Relaxed structures from a DFT study of Mg on Si's site at the perfect screw dislocation in SiC (F-43m)

They can include metastable forms and reference structures, such as a clean host or a free molecule. Learned potentials proposed many of the starting structures, and made any amorphous part.

The defect in the dipole's cell (C288MgSi287, charge +1, net moment 1 μB), relaxed in r2SCAN:
576
Lattice="16.3671 -15.1168 1.5399 15.8743 15.1168 -1.5401 0 0 12.3218" pbc="T T T"
Si 23.153 7.879 -0.765
C 10.641 7.183 -0.556
C 21.356 7.291 -0.618
C 19.576 4.768 -0.452
Si 10.642 5.3 -0.508
Si 12.421 7.83 -0.455
Si 19.55 10.429 -0.471
C 14.233 4.709 -0.375
Si 16.004 5.362 -0.376
C 15.998 7.247 -0.411
Si 17.775 7.897 -0.448
C 12.417 9.716 -0.426
C 17.769 9.783 -0.405
Si 14.191 10.367 -0.363
Si 14.258 2.824 -0.263
C 14.172 12.253 -0.253
Si 15.936 12.912 -0.226
Si 12.617 0.279 -0.026
Si 17.858 0.346 -0.006
Si 31.349 0.309 0.011
C 15.883 14.797 -0.033
C 10.924 -0.392 0.055
C 21.475 -0.261 0.081
Si 4.424 0.369 0.066
C 19.789 -2.797 0.343
Si 10.877 -2.279 0.3
C 4.374 2.248 0.298
Si 27.697 2.791 0.308
Si 21.576 -2.173 0.43
C 25.909 2.129 0.381
C 9.129 -2.989 0.523
Si 6.147 2.865 0.508
Si 9.096 -4.815 0.596
C 6.142 4.751 0.591
C 23.4 -5.348 0.691
Si 24.066 5.364 0.672
C 24.066 7.245 0.721
C 7.284 -5.358 0.83
Si 7.937 5.333 0.827
C 7.942 7.222 0.786
Si 25.189 -4.757 0.931
C 22.251 4.817 0.868
Si 9.738 7.817 0.941
C 25.17 -2.83 1.012
Si 22.258 2.962 0.963
Si 20.459 7.918 0.969
C 20.459 9.804 1.022
Si 5.423 -2.135 1.139
C 8.272 -0.463 1.123
C 9.805 2.142 1.083
C 11.551 4.681 1.077
Si 13.328 5.327 1.14
Si 18.676 5.395 1.101
C 13.32 7.214 1.101
C 18.676 7.278 1.074
Si 15.097 7.863 1.132
Si 11.515 10.342 1.101
C 3.65 -2.797 1.194
Si 26.96 -2.249 1.218
C 20.492 2.267 1.213
Si 11.574 2.794 1.187
C 16.904 4.742 1.173
C 15.088 9.749 1.168
Si 16.864 10.4 1.164
C 15.159 2.196 1.316
Si 16.919 2.857 1.288
C 16.836 12.286 1.278
C 26.869 -0.369 1.442
Si 1.755 0.34 1.544
Si 9.947 0.265 1.469
Si 15.219 0.31 1.529
Si 28.669 0.286 1.537
C 13.472 -0.35 1.57
C 5.319 -0.256 1.574
C 18.764 -0.286 1.565
Si 20.5 0.386 1.55
C 15.412 -12.921 1.74
Si 17.179 -12.266 1.767
C 17.086 -2.831 1.785
Si 13.518 -2.235 1.758
Si 18.852 -2.179 1.818
C 28.606 2.166 1.794
Si 3.475 2.874 1.841
C 17.155 -10.379 1.877
Si 13.58 -9.789 1.908
Si 18.931 -9.736 1.944
Si 15.347 -7.256 1.921
C 15.336 -5.368 1.889
Si 17.11 -4.721 1.895
C 11.755 -2.886 1.857
C 11.798 -10.434 1.965
C 13.568 -7.902 1.951
C 18.925 -7.848 1.975
C 20.706 -5.322 2.037
Si 11.765 -4.769 1.958
Si 8.182 -2.248 2.009
Si 9.988 -7.277 2.112
Si 20.708 -7.214 2.077
C 9.986 -5.401 2.116
C 22.51 -2.791 2.095
Si 6.999 0.443 2.108
C 7.053 2.306 2.101
Si 24.973 2.823 2.066
C 25.001 4.718 2.13
Si 22.498 -4.704 2.174
Si 23.156 7.887 2.317
Si 6.377 -4.691 2.435
Mg 23.093 0.371 2.41
C 23.197 2.413 2.381
C 8.858 4.693 2.439
C 26.106 -5.422 2.484
C 6.386 -2.792 2.534
Si 8.858 2.801 2.503
Si 21.356 5.413 2.465
C 10.637 7.199 2.527
C 21.36 7.289 2.472
Si 24.336 -2.289 2.631
C 19.575 4.775 2.631
Si 10.644 5.31 2.573
Si 12.418 7.835 2.624
Si 17.774 7.895 2.634
Si 19.548 10.423 2.611
C 27.869 -2.885 2.744
Si 19.576 2.897 2.744
C 14.228 4.704 2.706
Si 16.002 5.359 2.705
C 15.996 7.244 2.67
C 12.41 9.723 2.653
C 17.767 9.779 2.676
Si 14.187 10.371 2.717
Si 2.729 -2.174 2.801
Si 29.638 -2.234 2.843
C 12.479 2.159 2.791
C 17.82 2.231 2.848
Si 14.249 2.817 2.819
C 14.163 12.258 2.827
Si 15.931 12.914 2.856
C 29.599 -0.347 3.028
C 10.731 -0.376 3.141
C 2.632 -0.292 3.052
C 16.126 -0.32 3.098
Si 12.531 0.279 3.057
Si 17.864 0.345 3.068
Si 26.09 0.259 3.118
Si 31.352 0.31 3.074
Si 4.367 0.359 3.139
C 15.87 14.799 3.051
C 21.307 -0.323 3.156
C 18.076 -12.891 3.286
Si 14.507 -12.297 3.312
C 14.421 -2.864 3.314
Si 16.181 -2.208 3.29
C 14.479 -10.411 3.424
Si 16.255 -9.762 3.426
Si 14.439 -4.749 3.421
C 19.751 -2.83 3.423
Si 10.834 -2.251 3.381
C 4.371 2.249 3.38
Si 27.704 2.801 3.394
C 19.827 -10.36 3.492
C 16.243 -7.876 3.463
Si 12.674 -7.278 3.509
Si 18.02 -7.233 3.498
C 12.668 -5.396 3.484
C 18.008 -5.348 3.462
Si 19.784 -4.71 3.532
Si 21.512 -2.154 3.492
C 24.537 -0.584 3.462
C 25.933 2.148 3.481
Si 10.903 -9.792 3.551
Si 21.606 -9.733 3.636
C 10.896 -7.914 3.605
C 21.605 -7.852 3.65
C 9.046 -2.818 3.599
Si 6.136 2.92 3.599
Si 9.065 -4.739 3.674
C 6.138 4.779 3.679
Si 24.062 5.346 3.737
Si 23.396 -7.261 3.812
C 23.402 -5.378 3.77
C 24.063 7.232 3.798
C 7.279 -5.341 3.913
Si 7.94 5.337 3.909
C 7.944 7.223 3.87
Si 25.219 -4.86 4.016
Si 22.26 2.892 3.95
C 22.257 4.77 3.962
Si 9.741 7.811 4.045
C 25.256 -3.051 4.111
Si 20.457 7.908 4.053
C 20.452 9.792 4.107
Si 5.424 -2.158 4.218
C 9.785 2.114 4.186
C 11.545 4.671 4.157
Si 13.325 5.323 4.22
Si 18.675 5.392 4.182
C 13.318 7.211 4.18
C 18.674 7.274 4.157
Si 15.096 7.863 4.211
C 15.089 9.75 4.246
Si 11.518 10.333 4.194
Si 16.865 10.402 4.243
C 3.65 -2.808 4.274
Si 26.995 -2.283 4.304
C 20.478 2.261 4.281
Si 11.564 2.779 4.275
C 16.902 4.74 4.254
C 15.158 2.194 4.394
Si 16.918 2.856 4.367
C 16.84 12.289 4.356
C 27.07 -0.385 4.547
C 13.47 -0.354 4.617
C 5.26 -0.292 4.631
Si 1.753 0.34 4.635
Si 15.216 0.308 4.591
Si 28.756 0.283 4.627
Si 6.981 0.415 4.624
Si 20.45 0.382 4.55
C 18.734 -0.292 4.677
Si 9.901 0.24 4.728
C 15.412 -12.921 4.817
Si 17.179 -12.267 4.846
Si 13.512 -2.24 4.826
C 11.75 -2.894 4.914
C 17.08 -2.835 4.873
Si 18.844 -2.183 4.896
C 28.624 2.167 4.874
Si 3.475 2.874 4.925
C 11.803 -10.428 5.05
C 17.154 -10.381 4.957
Si 13.581 -9.786 4.991
Si 18.93 -9.739 5.024
C 13.569 -7.901 5.034
Si 15.346 -7.256 5.003
C 15.335 -5.369 4.973
Si 11.762 -4.776 5.026
Si 17.108 -4.723 4.977
C 18.921 -7.853 5.055
C 20.696 -5.338 5.113
C 22.484 -2.841 5.145
C 24.432 -0.53 5.105
Si 24.985 2.795 5.106
Si 9.984 -7.285 5.171
Si 20.704 -7.225 5.156
C 9.982 -5.407 5.165
Si 22.485 -4.73 5.24
C 7.043 2.237 5.16
C 24.968 4.684 5.211
Si 8.175 -2.301 5.267
Si 23.152 7.868 5.396
Si 6.367 -4.708 5.524
Si 24.298 -2.351 5.504
Si 22.964 0.429 5.506
C 23.157 2.236 5.46
C 8.849 4.685 5.519
Si 21.357 5.388 5.54
C 26.111 -5.433 5.604
C 6.367 -2.822 5.637
C 8.264 -0.472 5.612
Si 8.838 2.792 5.582
C 10.643 7.178 5.61
C 21.359 7.268 5.552
C 19.574 4.765 5.713
Si 10.642 5.297 5.656
Si 12.422 7.827 5.706
Si 17.774 7.897 5.715
C 12.42 9.713 5.735
Si 19.549 10.429 5.691
C 27.873 -2.898 5.849
Si 19.575 2.887 5.816
C 14.232 4.709 5.786
Si 16.003 5.362 5.785
C 15.997 7.247 5.751
C 17.768 9.783 5.757
Si 14.193 10.366 5.798
Si 2.734 -2.168 5.88
Si 29.639 -2.239 5.936
C 12.497 2.162 5.873
C 17.816 2.229 5.93
Si 14.257 2.823 5.899
C 14.175 12.251 5.908
Si 15.938 12.912 5.935
Si 26.047 0.241 6.019
C 29.605 -0.353 6.144
C 2.662 -0.285 6.136
Si 12.615 0.278 6.136
C 15.886 14.797 6.129
C 10.923 -0.394 6.217
C 16.097 -0.321 6.184
C 21.453 -0.29 6.206
Si 17.84 0.344 6.155
Si 31.352 0.308 6.175
Si 4.424 0.369 6.227
C 18.075 -12.89 6.368
Si 14.514 -12.292 6.394
C 14.406 -2.863 6.395
Si 16.168 -2.208 6.37
C 14.483 -10.408 6.505
Si 16.258 -9.76 6.506
C 16.246 -7.873 6.543
C 18.016 -5.34 6.543
Si 14.431 -4.75 6.501
C 19.78 -2.808 6.502
Si 10.876 -2.282 6.462
C 25.893 2.112 6.538
C 4.374 2.248 6.46
Si 27.691 2.782 6.464
C 19.827 -10.358 6.574
Si 10.888 -9.804 6.628
Si 12.664 -7.281 6.589
Si 18.024 -7.23 6.578
C 12.655 -5.395 6.565
Si 19.796 -4.704 6.609
Si 21.564 -2.182 6.574
Si 21.606 -9.725 6.727
C 10.878 -7.915 6.685
C 21.607 -7.843 6.735
C 9.127 -2.992 6.684
Si 6.147 2.865 6.669
Si 9.094 -4.819 6.757
C 6.143 4.752 6.752
Si 24.063 5.332 6.822
Si 23.402 -7.251 6.895
C 23.401 -5.356 6.85
C 7.943 7.223 6.948
C 24.062 7.22 6.881
C 7.283 -5.366 6.992
C 22.265 4.738 7.036
Si 7.937 5.333 6.988
Si 25.191 -4.766 7.089
Si 22.239 2.866 7.082
Si 9.739 7.818 7.104
Si 20.459 7.911 7.126
C 25.169 -2.837 7.17
C 9.805 2.141 7.245
C 11.551 4.68 7.239
C 18.675 7.274 7.236
C 20.458 9.799 7.183
Si 5.423 -2.136 7.3
C 8.272 -0.464 7.286
Si 11.574 2.793 7.35
C 16.903 4.741 7.335
Si 13.328 5.326 7.302
Si 18.675 5.391 7.26
C 13.32 7.213 7.263
Si 15.097 7.863 7.293
C 15.089 9.749 7.329
Si 11.52 10.338 7.261
Si 16.863 10.4 7.325
C 3.65 -2.797 7.356
Si 26.961 -2.259 7.379
C 20.481 2.244 7.363
Si 16.919 2.857 7.449
C 16.837 12.286 7.44
C 15.16 2.195 7.479
C 26.86 -0.376 7.61
Si 9.947 0.264 7.631
Si 20.499 0.373 7.639
C 13.469 -0.352 7.734
C 5.319 -0.256 7.736
C 18.767 -0.292 7.724
Si 1.757 0.341 7.706
Si 15.215 0.309 7.694
Si 28.67 0.28 7.696
C 15.413 -12.921 7.901
Si 17.179 -12.266 7.929
C 17.084 -2.834 7.946
Si 13.515 -2.238 7.92
C 17.155 -10.379 8.038
C 11.753 -2.891 8.019
Si 18.848 -2.182 7.97
C 28.6 2.162 7.953
Si 3.476 2.875 8.002
C 11.789 -10.444 8.126
Si 13.575 -9.794 8.068
Si 18.93 -9.736 8.105
C 13.564 -7.907 8.112
C 18.924 -7.848 8.136
Si 15.344 -7.258 8.082
C 15.334 -5.371 8.05
Si 11.761 -4.775 8.119
Si 17.108 -4.723 8.055
Si 20.707 -7.216 8.237
C 20.705 -5.323 8.197
Si 8.181 -2.251 8.17
Si 24.995 2.784 8.209
Si 9.982 -7.29 8.27
C 9.983 -5.412 8.277
Si 22.498 -4.716 8.331
C 22.507 -2.803 8.25
Si 6.999 0.443 8.269
C 7.054 2.307 8.262
C 24.974 4.677 8.294
Si 23.156 7.88 8.472
C 26.108 -5.417 8.646
Si 6.376 -4.695 8.595
C 23.173 2.238 8.568
C 8.858 4.694 8.601
Si 21.356 5.398 8.612
C 21.362 7.276 8.624
C 6.386 -2.795 8.695
Si 8.859 2.801 8.664
Si 10.644 5.311 8.735
C 10.637 7.201 8.688
Si 24.306 -2.292 8.753
C 19.579 4.763 8.789
C 15.996 7.244 8.831
Si 12.419 7.835 8.786
Si 17.773 7.894 8.794
C 12.411 9.723 8.815
C 17.767 9.779 8.837
Si 19.547 10.424 8.769
C 27.876 -2.89 8.903
Si 19.579 2.887 8.9
C 14.228 4.704 8.868
Si 16.001 5.359 8.867
Si 14.188 10.37 8.879
Si 2.729 -2.173 8.962
Si 29.644 -2.237 9.002
C 12.48 2.159 8.954
C 17.826 2.228 9.01
Si 14.25 2.817 8.981
C 14.164 12.258 8.988
Si 15.932 12.914 9.017
C 2.633 -0.291 9.213
C 21.365 -0.307 9.242
C 29.599 -0.35 9.187
Si 12.531 0.278 9.22
Si 17.873 0.345 9.224
Si 31.353 0.309 9.234
Si 22.992 0.523 9.185
C 15.87 14.799 9.212
C 10.731 -0.377 9.303
C 16.133 -0.321 9.261
Si 26.098 0.271 9.271
Si 4.367 0.36 9.3
C 18.077 -12.89 9.447
Si 14.506 -12.299 9.472
C 14.421 -2.865 9.476
Si 10.833 -2.252 9.542
Si 16.182 -2.209 9.452
C 4.372 2.25 9.54
C 14.476 -10.412 9.585
Si 16.255 -9.762 9.586
C 16.243 -7.875 9.623
C 12.664 -5.401 9.645
C 18.012 -5.342 9.623
Si 14.438 -4.752 9.582
C 19.76 -2.813 9.581
C 24.439 -0.505 9.605
C 25.927 2.145 9.645
Si 27.708 2.801 9.556
C 19.828 -10.358 9.653
Si 10.893 -9.811 9.711
Si 12.668 -7.286 9.669
Si 18.022 -7.231 9.658
Si 19.789 -4.707 9.692
Si 21.526 -2.187 9.653
Si 21.608 -9.731 9.797
C 10.886 -7.93 9.766
C 21.607 -7.848 9.811
Si 9.064 -4.743 9.834
C 9.045 -2.821 9.76
Si 6.136 2.921 9.76
C 6.139 4.781 9.839
C 23.406 -5.368 9.932
Si 24.068 5.354 9.902
Si 23.4 -7.257 9.974
C 7.944 7.229 10.031
C 24.064 7.235 9.956
C 7.279 -5.347 10.071
C 22.26 4.788 10.115
Si 7.941 5.34 10.07
Si 25.22 -4.834 10.168
C 25.251 -3 10.248
Si 22.239 2.942 10.193
Si 9.738 7.821 10.202
Si 20.455 7.912 10.205
C 9.785 2.115 10.346
C 11.545 4.672 10.318
Si 18.676 5.389 10.341
C 13.318 7.212 10.341
C 18.675 7.272 10.314
C 20.452 9.794 10.262
C 3.649 -2.808 10.433
Si 5.424 -2.157 10.378
Si 11.564 2.779 10.436
C 16.904 4.739 10.414
Si 13.325 5.323 10.382
Si 15.097 7.863 10.372
C 15.088 9.75 10.407
Si 11.518 10.337 10.354
Si 16.865 10.402 10.404
Si 27.007 -2.286 10.46
C 20.491 2.259 10.451
Si 16.922 2.855 10.529
C 16.84 12.289 10.517
C 15.162 2.195 10.555
C 27.053 -0.39 10.691
Si 20.485 0.387 10.732
C 13.474 -0.353 10.778
C 5.261 -0.291 10.792
C 18.769 -0.29 10.825
Si 1.753 0.341 10.796
Si 15.22 0.308 10.752
Si 28.753 0.281 10.78
Si 6.981 0.416 10.785
Si 9.901 0.24 10.888
C 15.412 -12.921 10.977
Si 17.179 -12.266 11.006
C 17.088 -2.83 11.033
Si 13.514 -2.239 10.987
C 28.623 2.165 11.034
C 17.155 -10.38 11.117
C 15.337 -5.367 11.133
Si 17.111 -4.721 11.139
C 11.751 -2.894 11.074
Si 18.853 -2.182 11.063
Si 3.475 2.875 11.085
C 11.799 -10.431 11.211
Si 13.581 -9.787 11.151
Si 18.931 -9.737 11.185
C 13.568 -7.901 11.195
C 18.923 -7.85 11.215
Si 15.347 -7.255 11.164
Si 11.762 -4.775 11.187
Si 9.984 -7.284 11.333
Si 20.706 -7.221 11.317
C 9.982 -5.406 11.326
C 20.7 -5.33 11.275
C 22.488 -2.824 11.306
C 24.437 -0.494 11.315
C 7.043 2.238 11.32
Si 24.999 2.841 11.3
Si 22.489 -4.724 11.405
Si 8.175 -2.3 11.427
C 24.98 4.717 11.376
Si 6.367 -4.707 11.682
Si 24.301 -2.325 11.672
Si 22.986 0.537 11.723
C 23.182 2.354 11.678
Si 8.838 2.793 11.742
C 8.849 4.686 11.679
Si 21.348 5.422 11.704
C 26.105 -5.414 11.757
C 6.368 -2.821 11.796
C 8.265 -0.471 11.771
C 27.872 -2.894 12.007
Si 2.734 -2.167 12.041
C 12.498 2.163 12.033
Si 19.581 2.89 11.998
Si 29.639 -2.238 12.096
C 17.823 2.23 12.091
Si 26.062 0.264 12.187
C 29.599 -0.352 12.3
C 2.661 -0.285 12.297
C 16.111 -0.318 12.339
C 18.075 -12.89 12.529
Si 16.174 -2.205 12.532
Si 14.515 -12.292 12.554
C 14.411 -2.859 12.555
C 14.484 -10.407 12.665
C 19.828 -10.357 12.734
Si 16.259 -9.759 12.667
C 16.248 -7.871 12.704
Si 18.026 -7.227 12.739
C 12.659 -5.39 12.726
C 18.019 -5.336 12.704
Si 14.434 -4.746 12.662
Si 10.898 -9.788 12.794
C 10.884 -7.903 12.847
Si 12.669 -7.275 12.751
Si 19.8 -4.698 12.774
Si 21.607 -9.723 12.887
C 21.608 -7.84 12.895
Si 23.402 -7.246 13.057
